Computed values

Within DFT-PBE, a (010)-oriented surface of orthorhombic TiNb2CN2 (#44) (4.3 Å thick) is found to have a workfunction of 3.06 eV.
A (010)-oriented surface of orthorhombic TiTaAl4 (#38) (7.8 Å thick) was studied in DFT-PBEsol, where its workfunction equals 4.40 eV.
Within r2SCAN+rVV10, a (10-10)-oriented surface of rhombohedral CoPd (#166) (5.4 Å thick) is found to have a workfunction of 4.63 eV.
The (0001) surface of Nb3S4 (P63/m) (8.4 Å film) was studied in r2SCAN+SOC, where its workfunction equals 4.40 eV.